Relaxed structures from a DFT study of In at the Σ5 (310)[001] symmetric tilt grain boundary in fcc Ir

They can include metastable forms and reference structures, such as a clean host or a free molecule. Learned potentials proposed many of the starting structures, and made any amorphous part.

A periodic cell (InIr175), relaxed in r2SCAN with the first 24 atoms held:
176
Lattice="7.69 6.0794 0 -7.69 6.0794 0 0 0 27.5599" pbc="T T T"
Ir -0.961 2.527 0.591
Ir 2.884 2.526 0.591
Ir -0.961 8.606 0.591
Ir 2.884 8.606 0.591
Ir -6.729 6.672 1.089
Ir -2.884 6.672 1.089
Ir 0.961 6.672 1.089
Ir 4.806 6.672 1.089
Ir -4.806 4.866 1.811
Ir -0.961 4.866 1.811
Ir 2.884 4.866 1.811
Ir -0.961 10.945 1.811
Ir -0.961 1.826 25.749
Ir -4.806 7.905 25.749
Ir -0.961 7.905 25.749
Ir 2.884 7.905 25.749
Ir -2.884 3.633 26.471
Ir 0.961 3.632 26.471
Ir -2.884 9.712 26.471
Ir 0.961 9.712 26.471
Ir -4.806 5.566 26.968
Ir -0.961 5.566 26.968
Ir 2.884 5.566 26.968
Ir 6.729 5.566 26.968
Ir -2.881 3.017 2.313
Ir 0.96 3.017 2.312
Ir -2.883 9.097 2.313
Ir 0.962 9.097 2.313
Ir -0.961 1.218 2.916
Ir -4.806 7.302 2.911
Ir -0.961 7.3 2.913
Ir 2.883 7.302 2.911
Ir -2.886 5.449 3.538
Ir 0.96 5.449 3.539
Ir -6.73 5.45 3.536
Ir 4.804 5.45 3.535
Ir -0.963 3.636 4.182
Ir 2.881 3.638 4.182
Ir -0.964 9.714 4.185
Ir 2.882 9.717 4.182
Ir 0.968 1.828 4.757
Ir -2.884 7.904 4.755
Ir 0.959 7.904 4.754
Ir 4.797 7.906 4.758
Ir 6.727 6.081 5.337
Ir -4.807 6.069 5.356
Ir -0.962 6.073 5.357
Ir 2.883 6.07 5.356
Ir -2.884 4.255 5.971
Ir 0.958 4.256 5.972
Ir 4.805 4.259 5.975
Ir 0.957 10.337 5.975
Ir -0.964 2.416 6.601
Ir 2.875 2.414 6.59
Ir -0.963 8.502 6.613
Ir 2.89 8.493 6.59
Ir -6.73 6.697 7.17
Ir -2.883 6.698 7.172
Ir 0.956 6.698 7.172
Ir 4.802 6.697 7.171
Ir -0.963 4.843 7.795
Ir -4.806 4.862 7.8
Ir 2.879 4.862 7.801
Ir -0.964 10.961 7.76
Ir -2.888 3.038 8.417
Ir 0.957 3.037 8.417
Ir -2.921 9.109 8.394
Ir 0.992 9.109 8.393
Ir -0.965 1.196 9.025
Ir -4.797 7.299 9.021
Ir -0.965 7.258 9.011
Ir 2.868 7.298 9.021
Ir -6.716 5.498 9.585
Ir -2.886 5.474 9.592
Ir 0.959 5.474 9.592
Ir 4.789 5.498 9.585
Ir -0.964 3.661 10.237
Ir 2.894 3.664 10.236
Ir 2.867 9.743 10.236
In -0.965 9.721 10.313
Ir 0.96 1.812 10.863
Ir -2.913 7.866 10.898
Ir 0.983 7.866 10.897
Ir 4.801 7.892 10.863
Ir -4.823 6.084 11.471
Ir -0.965 6.109 11.471
Ir 2.89 6.085 11.471
Ir 6.725 6.171 11.485
Ir -2.89 4.243 11.964
Ir 0.957 4.243 11.964
Ir 4.714 4.268 12.018
Ir 1.042 10.346 12.018
Ir 2.874 2.433 12.701
Ir -0.965 2.459 12.71
Ir 2.887 8.512 12.7
Ir -0.965 8.432 12.821
Ir -6.732 6.6 13.2
Ir -2.906 6.554 13.204
Ir 0.976 6.555 13.204
Ir 4.803 6.599 13.2
Ir -2.883 3.553 14.376
Ir 0.958 3.553 14.376
Ir -2.889 9.626 14.392
Ir 0.964 9.626 14.392
Ir -4.812 5.481 14.886
Ir -0.964 5.475 14.883
Ir 2.885 5.48 14.886
Ir 6.726 5.474 14.873
Ir 0.955 1.21 15.6
Ir -2.891 7.285 15.599
Ir 0.961 7.285 15.599
Ir 4.805 7.29 15.6
Ir -0.964 3.058 16.104
Ir 2.877 3.056 16.105
Ir -0.964 9.132 16.098
Ir 2.885 9.136 16.105
Ir -2.888 4.851 16.704
Ir 0.959 4.851 16.705
Ir 4.805 4.853 16.703
Ir 0.955 10.933 16.704
Ir -4.809 6.704 17.33
Ir -0.963 6.704 17.327
Ir 2.882 6.704 17.329
Ir 6.726 6.705 17.328
Ir -2.883 2.437 17.976
Ir 0.96 2.437 17.976
Ir -2.885 8.517 17.975
Ir 0.961 8.517 17.975
Ir -4.809 4.25 18.543
Ir -0.964 4.25 18.543
Ir 2.882 4.249 18.543
Ir -0.964 10.327 18.542
Ir -6.732 6.08 19.146
Ir -2.887 6.081 19.145
Ir 0.959 6.081 19.145
Ir 4.803 6.08 19.146
Ir -0.962 1.815 19.764
Ir -4.808 7.896 19.764
Ir -0.962 7.896 19.763
Ir 2.883 7.896 19.764
Ir -2.886 3.659 20.39
Ir 0.959 3.659 20.39
Ir -2.885 9.738 20.39
Ir 0.959 9.738 20.39
Ir -4.807 5.454 20.961
Ir -0.962 5.454 20.96
Ir 2.883 5.454 20.961
Ir 6.728 5.453 20.961
Ir 0.96 1.217 21.587
Ir -2.885 7.296 21.587
Ir 0.959 7.296 21.587
Ir 4.804 7.296 21.587
Ir -0.961 3.032 22.205
Ir 2.884 3.032 22.205
Ir -0.961 9.111 22.205
Ir 2.884 9.111 22.205
Ir -2.884 4.863 22.808
Ir 0.961 4.863 22.808
Ir 4.806 4.863 22.808
Ir 0.961 10.942 22.808
Ir -4.808 6.676 23.376
Ir -0.963 6.675 23.375
Ir 2.882 6.676 23.376
Ir 6.727 6.675 23.375
Ir -2.884 2.408 24.022
Ir 0.961 2.409 24.022
Ir -2.884 8.488 24.022
Ir 0.961 8.488 24.022
Ir -4.806 4.262 24.648
Ir -0.961 4.261 24.647
Ir 2.885 4.261 24.648
Ir -0.961 10.34 24.648
Ir -6.728 6.056 25.246
Ir -2.883 6.056 25.246
Ir 0.962 6.056 25.246
Ir 4.807 6.056 25.246

A slab (InIr175), relaxed in r2SCAN with the first 24 atoms held:
176
Lattice="7.69 6.0794 0 -7.69 6.0794 0 0 0 39.18" pbc="T T F"
Ir -0.961 1.838 17.777
Ir -4.806 7.916 17.777
Ir -0.96 7.917 17.777
Ir 2.884 7.917 17.777
Ir -2.883 3.642 18.5
Ir 0.962 3.641 18.5
Ir -2.883 9.721 18.5
Ir 0.962 9.721 18.5
Ir -4.806 5.579 18.999
Ir -0.961 5.579 18.999
Ir 2.884 5.579 18.999
Ir 6.73 5.579 18.999
Ir -0.961 2.539 20.18
Ir 2.884 2.539 20.18
Ir -0.96 8.618 20.18
Ir 2.884 8.618 20.18
Ir -6.728 6.681 20.678
Ir -2.883 6.681 20.678
Ir 0.962 6.681 20.678
Ir 4.807 6.681 20.678
Ir -4.806 4.878 21.401
Ir -0.961 4.878 21.401
Ir 2.884 4.877 21.401
Ir -0.96 10.957 21.401
Ir -2.888 3.672 6.49
Ir 0.957 3.672 6.49
Ir -2.888 9.751 6.49
Ir 0.957 9.751 6.49
Ir -4.81 5.445 7.029
Ir -0.965 5.445 7.029
Ir 2.88 5.445 7.029
Ir 6.725 5.445 7.029
Ir 0.959 1.213 7.559
Ir -2.886 7.293 7.559
Ir 0.959 7.292 7.559
Ir 4.804 7.293 7.559
Ir -0.965 3.026 8.088
Ir 2.88 3.026 8.088
Ir -0.965 9.105 8.088
Ir 2.88 9.105 8.088
Ir -2.885 4.899 8.76
Ir 0.96 4.899 8.76
Ir 4.805 4.899 8.76
Ir 0.96 10.979 8.759
Ir -4.807 6.736 9.355
Ir -0.962 6.736 9.355
Ir 2.883 6.736 9.355
Ir 6.728 6.736 9.355
Ir -2.885 2.439 9.96
Ir 0.96 2.439 9.96
Ir -2.885 8.519 9.961
Ir 0.96 8.519 9.96
Ir -4.807 4.262 10.563
Ir -0.962 4.262 10.563
Ir 2.883 4.262 10.563
Ir -0.962 10.341 10.563
Ir -6.73 6.092 11.166
Ir -2.885 6.092 11.167
Ir 0.96 6.092 11.166
Ir 4.805 6.092 11.166
Ir -0.963 1.833 11.796
Ir -4.808 7.912 11.796
Ir -0.963 7.912 11.796
Ir 2.882 7.912 11.796
Ir -2.885 3.655 12.393
Ir 0.96 3.655 12.393
Ir -2.885 9.735 12.393
Ir 0.96 9.734 12.393
Ir -4.806 5.466 12.983
Ir -0.961 5.466 12.983
Ir 2.884 5.466 12.983
Ir 6.728 5.466 12.983
Ir 0.96 1.229 13.616
Ir -2.885 7.309 13.616
Ir 0.961 7.309 13.616
Ir 4.805 7.309 13.616
Ir -0.962 3.044 14.23
Ir 2.883 3.044 14.23
Ir -0.962 9.123 14.23
Ir 2.883 9.123 14.23
Ir -2.885 4.872 14.826
Ir 0.96 4.872 14.826
Ir 4.805 4.872 14.827
Ir 0.96 10.951 14.826
Ir -4.806 6.685 15.397
Ir -0.961 6.686 15.398
Ir 2.884 6.685 15.398
Ir 6.729 6.685 15.398
Ir -2.884 2.422 16.051
Ir 0.961 2.422 16.051
Ir -2.884 8.502 16.051
Ir 0.961 8.502 16.051
Ir -4.806 4.273 16.672
Ir -0.96 4.273 16.672
Ir 2.884 4.273 16.673
Ir -0.961 10.353 16.672
Ir -6.728 6.066 17.274
Ir -2.884 6.066 17.275
Ir 0.961 6.066 17.274
Ir 4.807 6.067 17.275
Ir -2.883 3.025 21.903
Ir 0.961 3.026 21.904
Ir -2.884 9.106 21.907
Ir 0.962 9.106 21.905
Ir -0.963 1.231 22.508
Ir -4.805 7.313 22.505
Ir -0.961 7.313 22.505
Ir 2.887 7.31 22.508
Ir -6.729 5.463 23.125
Ir -2.884 5.462 23.127
Ir 0.962 5.462 23.126
Ir 4.806 5.456 23.136
Ir -0.961 3.646 23.78
Ir 2.882 3.646 23.78
Ir -0.96 9.725 23.779
Ir 2.883 9.726 23.78
Ir 0.96 1.831 24.351
Ir -2.885 7.913 24.351
Ir 0.961 7.911 24.352
Ir 4.805 7.912 24.353
Ir -4.807 6.084 24.948
Ir -0.961 6.085 24.948
Ir 2.885 6.082 24.949
Ir 6.726 6.083 24.948
Ir -2.885 4.269 25.561
Ir 0.96 4.268 25.561
Ir 4.805 4.262 25.582
Ir 0.961 10.347 25.562
Ir -0.961 2.426 26.195
Ir 2.883 2.426 26.196
Ir -0.96 8.506 26.195
Ir 2.883 8.505 26.194
Ir -6.727 6.697 26.78
Ir -2.885 6.698 26.781
Ir 0.957 6.697 26.781
Ir 4.805 6.694 26.788
Ir -4.808 4.873 27.381
Ir -0.963 4.873 27.382
Ir 2.871 4.875 27.393
Ir -0.95 10.955 27.391
Ir 0.965 3.047 28.014
Ir -2.885 3.054 28.009
Ir -2.884 9.142 27.993
Ir 0.955 9.128 28.014
Ir -0.96 1.221 28.614
Ir -4.799 7.302 28.619
Ir -0.973 7.302 28.62
Ir 2.881 7.301 28.613
Ir -6.729 5.479 29.206
Ir -2.885 5.489 29.234
Ir 0.961 5.479 29.205
Ir 4.805 5.479 29.221
Ir -0.966 3.7 29.822
Ir 2.889 3.683 29.836
Ir -0.968 9.763 29.835
Ir 2.887 9.779 29.823
Ir 0.963 1.859 30.415
Ir -2.885 7.937 30.436
Ir 0.957 7.938 30.414
Ir 4.805 7.929 30.413
Ir -4.806 6.072 31.066
Ir -0.968 6.072 31.068
Ir 2.884 6.059 31.085
Ir 6.723 6.059 31.084
Ir -2.886 4.222 31.59
Ir 4.805 4.246 31.625
Ir 0.944 4.257 31.619
Ir 0.973 10.336 31.62
Ir -0.955 2.397 32.143
Ir 2.871 8.476 32.143
Ir 2.855 2.416 32.166
Ir -0.937 8.497 32.167
Ir -6.73 6.699 32.677
Ir 0.956 6.699 32.676
Ir 4.803 6.709 32.689
In -2.887 6.645 33.075

A slab (InIr175), relaxed in r2SCAN with the first 24 atoms held:
176
Lattice="7.69 6.0794 0 -7.69 6.0794 0 0 0 39.18" pbc="T T F"
Ir -0.961 1.838 17.777
Ir -4.806 7.916 17.777
Ir -0.96 7.917 17.777
Ir 2.884 7.917 17.777
Ir -2.883 3.642 18.5
Ir 0.962 3.641 18.5
Ir -2.883 9.721 18.5
Ir 0.962 9.721 18.5
Ir -4.806 5.579 18.999
Ir -0.961 5.579 18.999
Ir 2.884 5.579 18.999
Ir 6.73 5.579 18.999
Ir -0.961 2.539 20.18
Ir 2.884 2.539 20.18
Ir -0.96 8.618 20.18
Ir 2.884 8.618 20.18
Ir -6.728 6.681 20.678
Ir -2.883 6.681 20.678
Ir 0.962 6.681 20.678
Ir 4.807 6.681 20.678
Ir -4.806 4.878 21.401
Ir -0.961 4.878 21.401
Ir 2.884 4.877 21.401
Ir -0.96 10.957 21.401
Ir -2.888 3.672 6.49
Ir 0.957 3.672 6.49
Ir -2.888 9.752 6.49
Ir 0.957 9.752 6.49
Ir -4.81 5.445 7.029
Ir -0.965 5.445 7.029
Ir 2.88 5.445 7.029
Ir 6.725 5.445 7.029
Ir 0.959 1.214 7.559
Ir -2.886 7.293 7.559
Ir 0.959 7.293 7.559
Ir 4.804 7.293 7.559
Ir -0.965 3.026 8.088
Ir 2.88 3.026 8.088
Ir -0.965 9.106 8.088
Ir 2.88 9.106 8.088
Ir -2.885 4.9 8.76
Ir 0.96 4.9 8.76
Ir 4.805 4.9 8.76
Ir 0.96 10.979 8.76
Ir -4.807 6.736 9.355
Ir -0.962 6.736 9.355
Ir 2.883 6.736 9.355
Ir 6.728 6.736 9.355
Ir -2.885 2.44 9.961
Ir 0.96 2.44 9.961
Ir -2.885 8.519 9.961
Ir 0.96 8.519 9.961
Ir -4.807 4.262 10.563
Ir -0.962 4.262 10.563
Ir 2.883 4.262 10.563
Ir -0.962 10.342 10.563
Ir -6.73 6.092 11.166
Ir -2.885 6.092 11.166
Ir 0.96 6.092 11.166
Ir 4.805 6.092 11.166
Ir -0.963 1.833 11.796
Ir -4.808 7.913 11.796
Ir -0.963 7.913 11.796
Ir 2.882 7.913 11.796
Ir -2.885 3.655 12.393
Ir 0.96 3.655 12.393
Ir -2.885 9.735 12.393
Ir 0.96 9.735 12.393
Ir -4.806 5.466 12.983
Ir -0.961 5.466 12.983
Ir 2.884 5.466 12.983
Ir 6.728 5.466 12.983
Ir 0.96 1.23 13.616
Ir -2.885 7.309 13.616
Ir 0.96 7.309 13.616
Ir 4.805 7.309 13.616
Ir -0.962 3.044 14.23
Ir 2.883 3.044 14.23
Ir -0.962 9.124 14.23
Ir 2.883 9.124 14.23
Ir -2.885 4.872 14.826
Ir 0.96 4.872 14.826
Ir 4.805 4.872 14.826
Ir 0.96 10.952 14.826
Ir -4.806 6.686 15.397
Ir -0.961 6.686 15.398
Ir 2.884 6.686 15.398
Ir 6.729 6.686 15.398
Ir -2.884 2.422 16.051
Ir 0.961 2.422 16.051
Ir -2.884 8.502 16.051
Ir 0.961 8.502 16.051
Ir -4.806 4.273 16.672
Ir -0.961 4.273 16.672
Ir 2.885 4.273 16.672
Ir -0.961 10.353 16.672
Ir -6.728 6.066 17.274
Ir -2.884 6.066 17.274
Ir 0.961 6.066 17.274
Ir 4.806 6.066 17.275
Ir -2.883 3.025 21.905
Ir 0.961 3.026 21.905
Ir -2.883 9.108 21.902
Ir 0.961 9.108 21.902
Ir -0.96 1.23 22.513
Ir -4.805 7.314 22.505
Ir -0.96 7.313 22.504
Ir 2.884 7.314 22.505
Ir -6.726 5.462 23.127
Ir -2.884 5.464 23.126
Ir 0.961 5.463 23.126
Ir 4.803 5.461 23.127
Ir -0.962 3.647 23.78
Ir 2.883 3.645 23.78
Ir -0.962 9.729 23.778
Ir 2.885 9.725 23.781
Ir 0.96 1.831 24.353
Ir -2.883 7.914 24.35
Ir 0.96 7.914 24.351
Ir 4.806 7.911 24.353
Ir -4.805 6.083 24.946
Ir -0.961 6.087 24.946
Ir 2.881 6.083 24.947
Ir 6.728 6.081 24.961
Ir -2.884 4.269 25.56
Ir 0.96 4.27 25.561
Ir 4.808 4.27 25.563
Ir 0.959 10.351 25.562
Ir -0.962 2.423 26.193
Ir 2.889 2.428 26.19
Ir -0.962 8.505 26.197
Ir 2.878 8.508 26.191
Ir -6.715 6.701 26.793
Ir -2.883 6.695 26.782
Ir 0.958 6.696 26.783
Ir 4.791 6.701 26.793
Ir -4.812 4.869 27.381
Ir -0.962 4.875 27.377
Ir 2.886 4.867 27.381
Ir -0.962 10.952 27.383
Ir -2.885 3.054 28.004
Ir 0.96 3.053 28.003
Ir -2.879 9.134 28.019
Ir 0.952 9.132 28.017
Ir -0.963 1.229 28.621
Ir -4.804 7.301 28.606
Ir -0.963 7.31 28.633
Ir 2.881 7.302 28.605
Ir -6.734 5.476 29.213
Ir -2.882 5.482 29.213
Ir 0.959 5.482 29.213
Ir 4.81 5.477 29.215
Ir -0.962 3.691 29.811
Ir 2.883 3.701 29.813
Ir -0.963 9.743 29.85
Ir 2.882 9.781 29.813
Ir 0.965 1.852 30.407
Ir -2.885 7.932 30.433
Ir 0.957 7.934 30.433
Ir 4.801 7.932 30.407
Ir -0.963 6.052 31.033
Ir 6.725 6.047 31.092
Ir -4.799 6.073 31.096
Ir 2.869 6.075 31.096
Ir -2.883 4.245 31.608
Ir 0.956 4.244 31.609
Ir 4.762 4.276 31.617
Ir 1.002 10.357 31.617
Ir -0.964 2.402 32.136
Ir 2.88 2.405 32.14
Ir 2.882 8.485 32.139
Ir -6.725 6.729 32.69
Ir -2.843 6.692 32.674
Ir 0.916 6.692 32.676
Ir 4.795 6.731 32.69
In -0.963 8.755 32.826

A slab (InIr176), relaxed in r2SCAN with the first 24 atoms held:
177
Lattice="7.69 6.0794 0 -7.69 6.0794 0 0 0 39.18" pbc="T T F"
Ir -0.961 1.838 17.777
Ir -4.806 7.916 17.777
Ir -0.96 7.917 17.777
Ir 2.884 7.917 17.777
Ir -2.883 3.642 18.5
Ir 0.962 3.641 18.5
Ir -2.883 9.721 18.5
Ir 0.962 9.721 18.5
Ir -4.806 5.579 18.999
Ir -0.961 5.579 18.999
Ir 2.884 5.579 18.999
Ir 6.73 5.579 18.999
Ir -0.961 2.539 20.18
Ir 2.884 2.539 20.18
Ir -0.96 8.618 20.18
Ir 2.884 8.618 20.18
Ir -6.728 6.681 20.678
Ir -2.883 6.681 20.678
Ir 0.962 6.681 20.678
Ir 4.807 6.681 20.678
Ir -4.806 4.878 21.401
Ir -0.961 4.878 21.401
Ir 2.884 4.877 21.401
Ir -0.96 10.957 21.401
Ir -2.888 3.672 6.49
Ir 0.957 3.672 6.49
Ir -2.888 9.751 6.49
Ir 0.957 9.751 6.49
Ir -4.81 5.445 7.03
Ir -0.965 5.445 7.03
Ir 2.88 5.445 7.03
Ir 6.725 5.445 7.03
Ir 0.959 1.213 7.559
Ir -2.886 7.293 7.559
Ir 0.959 7.293 7.559
Ir 4.804 7.293 7.559
Ir -0.965 3.026 8.089
Ir 2.88 3.026 8.089
Ir -0.965 9.105 8.089
Ir 2.88 9.105 8.089
Ir -2.885 4.899 8.76
Ir 0.96 4.899 8.76
Ir 4.805 4.899 8.76
Ir 0.96 10.979 8.76
Ir -4.807 6.736 9.355
Ir -0.962 6.736 9.355
Ir 2.883 6.736 9.355
Ir 6.728 6.736 9.355
Ir -2.885 2.439 9.961
Ir 0.96 2.439 9.961
Ir -2.885 8.519 9.961
Ir 0.96 8.519 9.961
Ir -4.807 4.262 10.563
Ir -0.962 4.262 10.563
Ir 2.883 4.262 10.563
Ir -0.962 10.341 10.563
Ir -6.73 6.092 11.167
Ir -2.885 6.092 11.167
Ir 0.96 6.092 11.167
Ir 4.805 6.092 11.167
Ir -0.963 1.833 11.796
Ir -4.808 7.912 11.796
Ir -0.963 7.912 11.796
Ir 2.882 7.912 11.796
Ir -2.885 3.655 12.393
Ir 0.96 3.655 12.393
Ir -2.885 9.735 12.393
Ir 0.96 9.735 12.393
Ir -4.806 5.466 12.983
Ir -0.961 5.466 12.984
Ir 2.884 5.466 12.984
Ir 6.729 5.466 12.983
Ir 0.96 1.23 13.616
Ir -2.885 7.309 13.616
Ir 0.96 7.309 13.616
Ir 4.805 7.309 13.616
Ir -0.962 3.044 14.23
Ir 2.883 3.044 14.23
Ir -0.962 9.123 14.23
Ir 2.883 9.123 14.23
Ir -2.885 4.872 14.826
Ir 0.96 4.872 14.827
Ir 4.805 4.872 14.827
Ir 0.96 10.951 14.826
Ir -4.806 6.686 15.398
Ir -0.961 6.685 15.398
Ir 2.884 6.685 15.398
Ir 6.729 6.685 15.398
Ir -2.884 2.422 16.051
Ir 0.961 2.422 16.051
Ir -2.884 8.501 16.051
Ir 0.961 8.502 16.051
Ir -4.805 4.273 16.672
Ir -0.961 4.273 16.672
Ir 2.884 4.273 16.672
Ir -0.961 10.352 16.672
Ir -6.728 6.066 17.275
Ir -2.884 6.066 17.275
Ir 0.961 6.066 17.275
Ir 4.806 6.066 17.275
Ir -2.884 3.026 21.904
Ir 0.961 3.026 21.904
Ir -2.883 9.105 21.904
Ir 0.961 9.105 21.904
Ir -0.961 1.233 22.506
Ir -4.806 7.312 22.506
Ir -0.96 7.311 22.508
Ir 2.884 7.311 22.508
Ir -6.729 5.461 23.128
Ir -2.885 5.461 23.127
Ir 0.961 5.46 23.126
Ir 4.807 5.461 23.126
Ir -0.961 3.645 23.781
Ir 2.884 3.645 23.781
Ir -0.961 9.724 23.78
Ir 2.883 9.724 23.78
Ir 0.96 1.831 24.354
Ir -2.886 7.911 24.351
Ir 0.96 7.91 24.354
Ir 4.807 7.91 24.351
Ir -4.807 6.082 24.949
Ir -0.963 6.082 24.946
Ir 2.884 6.082 24.946
Ir 6.729 6.082 24.948
Ir -2.886 4.266 25.563
Ir 0.961 4.265 25.567
Ir 4.806 4.266 25.563
Ir 0.96 10.348 25.563
Ir -0.96 2.424 26.197
Ir 2.882 2.424 26.197
Ir -0.963 8.504 26.192
Ir 2.885 8.504 26.192
Ir -6.73 6.692 26.787
Ir -2.886 6.692 26.786
Ir 0.96 6.694 26.782
Ir 4.807 6.692 26.786
Ir -4.807 4.871 27.384
Ir -0.962 4.869 27.377
Ir 2.883 4.87 27.377
Ir -0.964 10.951 27.384
Ir -2.881 3.05 28.012
Ir 0.96 3.046 28.02
Ir -2.89 9.129 28.012
Ir 0.96 9.133 28.007
Ir -0.964 1.219 28.623
Ir -4.805 7.299 28.622
Ir -0.96 7.299 28.607
Ir 2.88 7.299 28.607
Ir -6.729 5.48 29.221
Ir -2.879 5.474 29.216
Ir 0.96 5.479 29.205
Ir 4.802 5.474 29.216
Ir -0.957 3.687 29.836
Ir 2.877 3.687 29.836
Ir -0.961 9.773 29.818
Ir 2.881 9.772 29.819
Ir 0.96 1.858 30.436
Ir -2.872 7.934 30.413
Ir 0.96 7.935 30.41
Ir 4.791 7.933 30.414
Ir -4.805 6.064 31.095
Ir -0.963 6.072 31.078
Ir 2.88 6.072 31.078
Ir 6.723 6.064 31.097
Ir -2.896 4.254 31.617
Ir 0.96 4.286 31.636
Ir 4.815 4.254 31.616
Ir 0.958 10.315 31.613
Ir -0.963 8.483 32.145
Ir 2.878 8.484 32.146
Ir -0.992 2.401 32.171
Ir 2.91 2.402 32.172
Ir -6.73 6.651 32.709
Ir -2.867 6.694 32.691
Ir 0.958 6.726 32.695
Ir 4.783 6.694 32.691
In 0.958 2.982 34.049

A slab (InIr175), relaxed in r2SCAN with the first 24 atoms held:
176
Lattice="7.69 6.0794 0 -7.69 6.0794 0 0 0 39.18" pbc="T T F"
Ir -0.961 1.838 17.777
Ir -4.806 7.916 17.777
Ir -0.96 7.917 17.777
Ir 2.884 7.917 17.777
Ir -2.883 3.642 18.5
Ir 0.962 3.641 18.5
Ir -2.883 9.721 18.5
Ir 0.962 9.721 18.5
Ir -4.806 5.579 18.999
Ir -0.961 5.579 18.999
Ir 2.884 5.579 18.999
Ir 6.73 5.579 18.999
Ir -0.961 2.539 20.18
Ir 2.884 2.539 20.18
Ir -0.96 8.618 20.18
Ir 2.884 8.618 20.18
Ir -6.728 6.681 20.678
Ir -2.883 6.681 20.678
Ir 0.962 6.681 20.678
Ir 4.807 6.681 20.678
Ir -4.806 4.878 21.401
Ir -0.961 4.878 21.401
Ir 2.884 4.877 21.401
Ir -0.96 10.957 21.401
In -0.964 7.838 5.567
Ir 0.974 3.649 6.484
Ir -2.904 3.651 6.485
Ir -2.873 9.746 6.456
Ir 0.945 9.745 6.455
Ir -4.826 5.433 7.024
Ir -0.964 5.434 6.996
Ir 2.897 5.434 7.025
Ir 6.726 5.477 7.033
Ir -2.916 7.285 7.549
Ir 0.989 7.285 7.549
Ir 0.958 1.214 7.556
Ir 4.805 7.294 7.556
Ir -0.964 3.024 8.083
Ir 2.895 3.029 8.083
Ir 2.867 9.108 8.085
Ir -0.964 9.153 8.154
Ir -2.886 4.901 8.744
Ir 0.961 4.901 8.745
Ir 4.809 4.902 8.762
Ir 0.956 10.981 8.761
Ir -4.814 6.732 9.359
Ir -0.962 6.728 9.354
Ir 2.889 6.732 9.359
Ir 6.728 6.729 9.354
Ir -2.884 2.443 9.958
Ir 0.96 2.443 9.958
Ir -2.88 8.518 9.96
Ir 0.955 8.518 9.961
Ir -4.811 4.26 10.56
Ir -0.962 4.262 10.553
Ir 2.887 4.26 10.56
Ir -0.963 10.353 10.586
Ir -6.732 6.098 11.176
Ir -2.886 6.093 11.161
Ir 0.961 6.092 11.162
Ir 4.807 6.098 11.175
Ir -0.963 1.837 11.794
Ir -4.808 7.913 11.794
Ir -0.962 7.911 11.799
Ir 2.882 7.913 11.793
Ir -2.886 3.657 12.389
Ir 0.961 3.657 12.389
Ir -2.886 9.735 12.398
Ir 0.962 9.735 12.398
Ir -4.805 5.466 12.982
Ir -0.962 5.465 12.98
Ir 2.882 5.466 12.981
Ir 6.729 5.466 12.989
Ir 0.958 1.229 13.612
Ir -2.886 7.308 13.614
Ir 0.962 7.308 13.615
Ir 4.808 7.308 13.613
Ir -0.962 3.048 14.233
Ir 2.881 3.043 14.23
Ir -0.962 9.123 14.23
Ir 2.886 9.123 14.229
Ir -2.884 4.872 14.826
Ir 0.96 4.872 14.825
Ir 4.805 4.871 14.829
Ir 0.961 10.951 14.828
Ir -4.807 6.686 15.397
Ir -0.961 6.685 15.397
Ir 2.885 6.686 15.397
Ir 6.728 6.686 15.399
Ir -2.884 2.421 16.049
Ir 0.961 2.42 16.049
Ir -2.885 8.501 16.05
Ir 0.963 8.501 16.051
Ir -4.805 4.273 16.672
Ir -0.96 4.272 16.673
Ir 2.884 4.273 16.672
Ir -0.961 10.351 16.673
Ir -6.729 6.066 17.274
Ir -2.884 6.065 17.274
Ir 0.962 6.066 17.274
Ir 4.807 6.066 17.274
Ir -2.883 3.025 21.903
Ir 0.961 3.026 21.904
Ir -2.883 9.107 21.902
Ir 0.961 9.107 21.903
Ir -0.96 1.23 22.513
Ir -4.806 7.315 22.506
Ir -0.96 7.314 22.506
Ir 2.884 7.314 22.505
Ir -6.727 5.461 23.128
Ir -2.883 5.464 23.125
Ir 0.96 5.463 23.125
Ir 4.803 5.46 23.129
Ir -0.962 3.644 23.779
Ir 2.884 3.645 23.78
Ir -0.962 9.728 23.781
Ir 2.883 9.725 23.781
Ir 4.804 7.911 24.349
Ir 0.961 1.831 24.35
Ir -2.883 7.913 24.352
Ir 0.959 7.913 24.352
Ir -4.803 6.083 24.944
Ir -0.962 6.085 24.948
Ir 2.879 6.083 24.945
Ir 6.728 6.082 24.965
Ir -2.883 4.269 25.56
Ir 0.959 4.27 25.559
Ir 4.804 4.27 25.564
Ir 0.962 10.35 25.564
Ir -0.962 2.426 26.186
Ir 2.888 2.427 26.19
Ir -0.962 8.503 26.202
Ir 2.879 8.507 26.191
Ir -6.717 6.7 26.797
Ir -2.881 6.696 26.786
Ir 0.956 6.696 26.787
Ir 4.792 6.699 26.797
Ir -4.805 4.87 27.38
Ir -0.963 4.874 27.382
Ir 2.88 4.869 27.379
Ir -0.961 10.947 27.377
Ir -2.887 3.058 28.005
Ir 0.962 3.058 28.004
Ir -2.878 9.13 28.017
Ir 0.952 9.128 28.018
Ir -0.963 1.225 28.608
Ir -4.803 7.305 28.603
Ir -0.963 7.308 28.649
Ir 2.879 7.305 28.602
Ir -6.728 5.474 29.205
Ir -2.878 5.487 29.22
Ir 0.953 5.487 29.22
Ir 4.802 5.474 29.207
Ir -0.962 3.692 29.815
Ir 2.877 3.689 29.804
Ir 2.888 9.77 29.805
Ir -0.963 9.745 29.866
Ir 0.944 1.849 30.394
Ir 4.821 7.929 30.392
Ir -2.849 7.946 30.469
Ir 0.923 7.947 30.469
Ir 6.724 6.026 31.101
Ir -4.817 6.067 31.072
Ir -0.963 6.087 31.096
Ir 2.887 6.069 31.07
Ir -2.879 4.231 31.616
Ir 0.952 4.23 31.615
Ir 4.746 4.279 31.578
Ir 1.016 10.359 31.578
Ir -0.965 2.394 32.136
Ir 2.885 2.399 32.124
Ir 2.878 8.48 32.123
Ir -2.93 6.641 32.647
Ir 1.004 6.641 32.65
Ir -6.721 6.728 32.684
Ir 4.791 6.729 32.683
